| compound | space group | case | method | result |
|---|---|---|---|---|
| CdPd₂F₆ | I4₁/amd, tetragonal | - | DFT-r2SCAN | density 5.15 g/cm3; cohesive energy 3.31 eV/atom |
| NpV2PoO8 | Imm2 | - | DFT-r2SCAN | density 6.64 g/cm3; signed distance to the hull of all other phases (positive above) 74 meV/atom; cohesive energy 5.67 eV/atom |
| NaCdOF | P4/nmm, tetragonal | - | DD-RSH-CAM with spin-orbit coupling | theoretical Eg 3.37 eV |
| ZrNbB₄ | Immm, orthorhombic | - | DFT-r2SCAN | density 6.47 g/cm3; signed distance to the hull of all other phases (positive above) 6 meV/atom; cohesive energy 7.06 eV/atom; total DOS at the Fermi energy 0.24 per eV per atom |
| lithium cesium tungstate | R3, rhombohedral | - | DFT-PBE | E_form -2.29 eV/atom |
| Cs2P4Se11 | C2 | - | r2SCAN+rVV10 | average volume per atom 30.1 Å³/atom |
| V₂FeH₆ | Fm-3m, cubic | - | DFT-r2SCAN | largest atomic magnetic moment 2.05 μB; magnetization 1.21 T; abs(P(EF)) 99 %; energy of the lowest non-ferromagnetic order relative to the ferromagnetic state 78.9 meV per magnetic atom |
| Ti₆InAlN₂ | P4/mmm, tetragonal | - | DFT-r2SCAN | magnetic moment per atom 0.09 Bohr magnetons per atom |
| Zr₄Co₂In₅ | P2/m, monoclinic | - | DFT-r2SCAN | largest atomic magnetic moment 1.07 μB; magnetization 0.00 T; abs(P(EF)) 0.0 %; energy of the lowest non-ferromagnetic order relative to the ferromagnetic state -35 meV per magnetic atom |
| cadmium pyrosulfate | P2₁/c, monoclinic | - | r2SCANh | average volume per atom 15.2 Å³/atom |
| NaGe₂N₃ | Cmc2₁, orthorhombic | - | DFT-HSE06 | average volume per atom 12.2 Å³/atom |
| Zr₂Pt₂BeSi | Pmn2₁, orthorhombic | ISPIN = 1 | DFT-r2SCAN | bulk modulus K 184 GPa |